DFT results

When monoclinic Cd₃LiKO₄ in Cm is calculated with HSE, the magnetic moment is 0.0 μB/atom.

We ran r²SCAN+rVV10 on trigonal Cd₂CeO₂F₄ in P3̄m1 and found that its magnetic moment is 0.0 μB/atom.